Relaxed structures from a DFT study of P substituting for Si at the coincidence interface of Si-terminated NiSi2(111) with Ti-terminated TiN(111)

They can include metastable forms and reference structures, such as a clean host or a free molecule. Learned potentials proposed many of the starting structures, and made any amorphous part.

A periodic cell (N36Ni35PSi69Ti48), relaxed in r2SCAN with the first 45 atoms held:
189
Lattice="9.52 3.2978 0 -7.616 6.5957 0 0 0 25.4853" pbc="T T T"
N 3.16 1.16 19.832
N 0.298 1.735 19.925
N 5.089 3.35 19.925
N -3.524 4.99 19.925
N -2.553 2.259 19.969
N 7.909 2.808 19.999
N 2.236 3.923 19.963
N -0.642 4.45 19.999
N -6.387 5.575 19.963
N 4.115 6.116 19.999
N 1.256 6.656 20.042
N -1.602 7.174 19.963
Ti 4.713 1.685 20.968
Ti 1.928 2.243 20.968
Ti -4.779 6.147 20.968
Ti -0.06 0.109 21.111
Ti 3.859 4.474 21.111
Ti -1.936 5.493 21.111
Ti -0.968 2.774 21.222
Ti -3.791 3.374 21.222
Ti 6.621 3.927 21.222
Ti 0.981 4.978 21.207
Ti 2.846 7.258 21.207
Ti -0.061 7.733 21.207
Si 1.123 2.339 23.24
Si 5.199 2.334 23.24
Si -4.46 5.403 23.24
Si 2.999 5.609 23.225
Si -0.523 5.67 23.225
Si 1.291 8.69 23.225
Si -2.553 2.259 23.274
Ni 3.16 1.16 23.7
Ni -0.689 1.115 23.899
Ni -2.493 4.446 23.899
Ni 5.044 4.515 23.899
Ni 1.221 4.475 24.158
Ni 3.162 7.718 24.158
Ni -0.617 7.777 24.158
Si -0.659 3.339 24.746
Si 3.171 3.349 24.654
Si 6.956 3.378 24.746
Si -6.358 6.672 24.654
Si -2.567 6.651 24.654
Si 5.086 6.657 24.746
Si 1.256 6.656 24.872
Si 3.166 1.155 0.648
Si -0.646 1.15 0.754
Si -2.538 4.452 0.755
Si 5.066 4.46 0.753
Si 1.264 4.458 0.905
Si -0.636 7.748 0.906
Si 3.162 7.749 0.906
Ni -0.664 3.329 1.596
Ni 3.204 3.326 1.553
Ni 6.967 3.388 1.597
Ni -2.583 6.631 1.552
Ni 5.104 6.64 1.597
Ni -6.349 6.697 1.553
Ni 1.265 6.65 1.702
Si -4.467 5.553 2.349
Si 5.082 2.232 2.352
Si -2.541 2.254 2.408
Si 1.278 2.271 2.356
Si -0.66 5.539 2.366
Si 3.189 5.533 2.367
Si 1.269 8.873 2.362
Si -0.638 3.34 3.926
Si 3.205 3.329 3.898
Si 6.982 3.361 3.926
Si -2.562 6.625 3.897
Si 5.091 6.638 3.926
Si -6.346 6.679 3.898
Si 1.274 6.642 3.975
Ni 5.107 2.212 4.683
Ni 1.29 2.288 4.691
Ni -4.48 5.537 4.678
Ni -0.642 5.539 4.688
Ni 3.186 5.529 4.69
Ni 1.275 8.856 4.68
Ni -2.532 2.252 4.75
Si 3.179 1.144 5.471
Si -0.597 1.152 5.459
Si 5.075 4.413 5.456
Si -2.555 4.474 5.464
Si 1.273 4.465 5.51
Si -0.611 7.731 5.498
Si 3.16 7.731 5.491
Si 5.085 2.209 7.036
Si 1.313 2.258 7.049
Si 3.173 5.52 7.038
Si -4.461 5.56 7.03
Si -0.629 5.56 7.037
Si 1.295 8.833 7.026
Si -2.525 2.248 7.052
Ni -0.574 1.113 7.748
Ni 5.063 4.412 7.745
Ni 3.188 1.134 7.756
Ni -2.537 4.506 7.757
Ni 1.282 4.477 7.842
Ni -0.6 7.718 7.831
Ni 3.152 7.725 7.819
Si -0.65 3.32 8.464
Si 6.989 3.347 8.478
Si 5.104 6.644 8.461
Si 3.183 3.25 8.705
Si -6.243 6.647 8.72
Si -2.587 6.723 8.738
Si 1.283 6.656 8.692
Si -0.577 1.122 10.047
Si 5.058 4.445 10.06
Si -2.491 4.536 10.078
P 1.289 4.477 10.192
Si -0.599 7.746 10.19
Si 3.193 7.72 10.175
Ni -0.647 3.36 10.707
Ni 7.028 3.412 10.712
Ni 5.178 6.622 10.681
Ni 3.133 3.467 11.067
Ni -6.338 6.519 11.09
Ni 1.303 6.622 11.089
Ni -2.441 6.736 11.12
Si -2.507 2.258 11.638
Si 5.217 2.585 11.694
Si -4.23 5.3 11.684
Si -0.617 5.466 11.703
Si 3.377 5.673 11.725
Si 1.187 8.865 11.67
Si 3.146 1.199 11.768
Si 0.817 2.086 11.796
Ti -0.937 2.856 13.707
Ti 6.673 3.861 13.698
Ti 0.961 5.046 13.75
Ti 5.634 6.66 13.673
Ti 2.783 7.227 13.747
Ti -0.008 7.713 13.727
Ti 0.011 0.086 13.822
Ti 3.796 4.423 13.837
Ti -1.961 5.573 13.828
Ti 4.731 1.667 13.893
Ti 1.94 2.283 13.908
Ti -4.817 6.145 13.889
N -1.284 1.184 14.906
N -2.262 3.901 14.9
N -5.122 4.444 14.947
N 5.397 4.998 14.9
N 1.554 0.647 15.028
N 6.356 2.247 14.955
N 3.515 2.808 15.035
N 0.618 3.391 14.963
N 2.534 5.579 14.963
N -0.33 6.091 14.966
N -3.213 6.629 15.024
N 1.543 8.309 14.968
Ti -2.558 2.264 16.13
Ti 3.159 1.16 16.226
Ti 0.28 1.725 16.192
Ti 7.909 2.812 16.167
Ti 5.086 3.372 16.19
Ti 2.207 3.928 16.203
Ti -0.651 4.451 16.17
Ti -3.511 4.982 16.183
Ti -6.379 5.556 16.198
Ti 4.114 6.115 16.166
Ti 1.252 6.657 16.197
Ti -1.591 7.198 16.197
N -0.041 0.059 17.457
N 4.768 1.715 17.454
N 1.874 2.278 17.454
N -0.982 2.813 17.456
N -3.82 3.347 17.455
N 6.659 3.921 17.456
N 3.804 4.483 17.458
N 0.937 5.019 17.467
N -1.907 5.538 17.455
N -4.784 6.084 17.452
N 2.831 7.205 17.465
N -0.009 7.751 17.466
Ti 1.554 0.607 18.689
Ti -1.287 1.159 18.74
Ti 6.363 2.26 18.735
Ti 3.482 2.827 18.689
Ti 0.605 3.385 18.736
Ti -2.233 3.906 18.74
Ti -5.106 4.431 18.734
Ti 5.38 5.012 18.74
Ti -3.175 6.643 18.688
Ti 2.52 5.567 18.769
Ti -0.322 6.107 18.768
Ti 1.566 8.297 18.768

A periodic cell (N36Ni35PSi69Ti48), relaxed in r2SCAN with the first 45 atoms held:
189
Lattice="9.52 3.2978 0 -7.616 6.5957 0 0 0 25.4853" pbc="T T T"
N 3.16 1.16 19.832
N 0.298 1.735 19.925
N 5.089 3.35 19.925
N -3.524 4.99 19.925
N -2.553 2.259 19.969
N 7.909 2.808 19.999
N 2.236 3.923 19.963
N -0.642 4.45 19.999
N -6.387 5.575 19.963
N 4.115 6.116 19.999
N 1.256 6.656 20.042
N -1.602 7.174 19.963
Ti 4.713 1.685 20.968
Ti 1.928 2.243 20.968
Ti -4.779 6.147 20.968
Ti -0.06 0.109 21.111
Ti 3.859 4.474 21.111
Ti -1.936 5.493 21.111
Ti -0.968 2.774 21.222
Ti -3.791 3.374 21.222
Ti 6.621 3.927 21.222
Ti 0.981 4.978 21.207
Ti 2.846 7.258 21.207
Ti -0.061 7.733 21.207
Si 1.123 2.339 23.24
Si 5.199 2.334 23.24
Si -4.46 5.403 23.24
Si 2.999 5.609 23.225
Si -0.523 5.67 23.225
Si 1.291 8.69 23.225
Si -2.553 2.259 23.274
Ni 3.16 1.16 23.7
Ni -0.689 1.115 23.899
Ni -2.493 4.446 23.899
Ni 5.044 4.515 23.899
Ni 1.221 4.475 24.158
Ni 3.162 7.718 24.158
Ni -0.617 7.777 24.158
Si -0.659 3.339 24.746
Si 3.171 3.349 24.654
Si 6.956 3.378 24.746
Si -6.358 6.672 24.654
Si -2.567 6.651 24.654
Si 5.086 6.657 24.746
Si 1.256 6.656 24.872
Si 3.158 1.16 0.647
Si -0.655 1.154 0.754
Si -2.546 4.458 0.754
Si 5.058 4.464 0.754
Si 1.253 4.465 0.907
Si -0.645 7.754 0.906
Si 3.153 7.754 0.906
Ni -0.676 3.333 1.599
Ni 3.192 3.332 1.553
Ni 6.957 3.393 1.6
Ni -2.594 6.638 1.552
Ni 5.097 6.646 1.596
Ni -6.358 6.701 1.553
Ni 1.254 6.659 1.705
Si 5.069 2.24 2.353
Si -2.553 2.259 2.416
Si 1.265 2.274 2.357
Si -0.674 5.546 2.364
Si 3.179 5.541 2.363
Si -4.479 5.559 2.351
Si 1.257 8.882 2.368
Si -0.662 3.348 3.929
Si 3.182 3.342 3.899
Si 6.96 3.373 3.93
Si -2.583 6.639 3.896
Si -6.366 6.689 3.898
Si 5.076 6.65 3.926
Si 1.252 6.659 3.978
Ni 5.083 2.227 4.685
Ni 1.264 2.293 4.692
Ni -4.502 5.55 4.68
Ni 3.169 5.546 4.683
Ni -0.668 5.551 4.683
Ni 1.255 8.875 4.691
Ni -2.553 2.258 4.766
Si -0.619 1.166 5.48
Si 3.154 1.157 5.475
Si 5.048 4.426 5.468
Si -2.579 4.485 5.464
Si 1.254 4.478 5.492
Si -0.635 7.745 5.493
Si 3.138 7.746 5.497
Si 5.056 2.224 7.037
Si 1.285 2.272 7.046
Si 3.146 5.544 7.029
Si -4.489 5.576 7.034
Si -0.661 5.577 7.026
Si 1.269 8.853 7.039
Si -2.56 2.26 7.071
Ni -0.602 1.14 7.776
Ni 3.162 1.16 7.763
Ni 5.011 4.426 7.765
Ni -2.571 4.518 7.758
Ni 1.262 4.494 7.819
Ni -0.627 7.727 7.822
Ni 3.122 7.742 7.828
Si -0.661 3.382 8.45
Si 6.939 3.351 8.469
Si 5.064 6.659 8.482
Si 3.133 3.273 8.722
Si 1.252 6.649 8.694
Si -6.246 6.657 8.728
Si -2.61 6.73 8.732
P -0.574 1.135 10.061
Si 5.042 4.437 10.083
Si -2.551 4.513 10.07
Si 1.258 4.443 10.178
Si 3.138 7.742 10.188
Si -0.617 7.76 10.183
Ni -0.723 3.318 10.679
Ni 7.052 3.436 10.71
Ni 5.09 6.615 10.714
Ni 3.106 3.397 11.09
Ni -6.349 6.557 11.107
Ni 1.244 6.618 11.081
Ni -2.441 6.703 11.098
Si -2.587 2.284 11.676
Si 0.938 2.264 11.694
Si 5.251 2.55 11.681
Si -4.242 5.29 11.702
Si -0.635 5.394 11.69
Si 3.237 5.613 11.677
Si 1.191 8.841 11.699
Si 3.173 1.155 11.772
Ti -0.934 2.865 13.675
Ti -3.879 3.368 13.707
Ti 6.673 3.861 13.701
Ti 0.973 5.041 13.745
Ti 2.793 7.215 13.732
Ti -0.003 7.705 13.738
Ti 0.011 0.077 13.822
Ti 3.8 4.427 13.825
Ti -1.95 5.571 13.828
Ti 4.737 1.667 13.891
Ti 1.94 2.272 13.896
Ti -4.81 6.143 13.9
N -1.282 1.184 14.891
N -2.253 3.899 14.904
N 5.399 4.997 14.904
N 1.553 0.642 15.024
N 6.359 2.245 14.956
N 3.514 2.809 15.024
N 0.62 3.388 14.956
N -5.121 4.446 14.956
N 2.54 5.574 14.965
N -0.323 6.086 14.963
N -3.208 6.629 15.025
N 1.551 8.306 14.965
Ti -2.55 2.259 16.128
Ti 3.159 1.162 16.222
Ti 0.278 1.724 16.182
Ti 7.911 2.812 16.166
Ti 5.086 3.371 16.186
Ti 2.211 3.924 16.199
Ti -0.648 4.451 16.168
Ti -3.508 4.984 16.189
Ti -6.375 5.552 16.198
Ti 4.118 6.114 16.168
Ti 1.254 6.657 16.195
Ti -1.588 7.197 16.198
N -0.04 0.059 17.455
N 4.769 1.715 17.452
N 1.874 2.277 17.451
N -0.98 2.812 17.455
N -3.817 3.346 17.455
N 6.66 3.919 17.455
N 3.805 4.481 17.456
N 0.939 5.017 17.465
N -1.903 5.537 17.456
N -4.782 6.085 17.452
N 2.833 7.203 17.466
N -0.006 7.75 17.465
Ti 1.554 0.607 18.687
Ti -1.286 1.159 18.739
Ti 6.364 2.26 18.734
Ti 3.483 2.827 18.689
Ti 0.605 3.384 18.733
Ti -2.232 3.905 18.739
Ti -5.106 4.431 18.735
Ti 5.381 5.012 18.74
Ti -3.174 6.643 18.687
Ti 2.52 5.566 18.768
Ti -0.321 6.106 18.768
Ti 1.567 8.297 18.768
